crystal	space group	system	functional	remark	result
(110)-oriented MgRuNiAl surface	F4̄3m, no. 216	16.8 Å film	optB86b-vdW	-	work function Φ 4.53 eV
Cd2SeTe	P3m1	-	vdW-DF3-opt1	-	calculated energy gap between occupied and unoccupied states 0.037 eV
gamma-Nb₅Si₃	-	substitutional Ge on the Si site (Ge_Si), 1 in 12	DFT-r2SCAN	-	substitution energy E_sub 0.32 eV
Y₂FeC₂	C2/m, no. 12	-	DFT-PBEsol	without LO-TO splitting	maximum zone-center phonon frequency (no LO-TO splitting) 705 cm⁻¹
Hf₁₀Ga₆C	P3̄1m, no. 162	-	DFT-PBEsol	-	minimum optical phonon frequency ω_min at the Γ point (imaginary modes negative) 40.05 cm⁻¹
AgGaSeSO8	Cm	-	TASK	doubtful	directionally averaged hole effective mass (harmonic mean) 4.641 mₑ
RuCo₆	R3̄m, no. 166	substitutional Ni on the Ru site (Ni_Ru), 14.3% Ni	DFT-PBEsol	-	DOS near EF (about ±0.4 eV) 1.258 states/eV per atom; spin polarization around the Fermi energy -41.41 %; total magnetic moment per cell 64.71 Bohr magnetons; largest atomic spin magnetic moment 1.683 Bohr magnetons
Fe₄Pt₃Cu₂	C2/m, no. 12	-	EAM (force field)	-	V/N 12.2 Å³/atom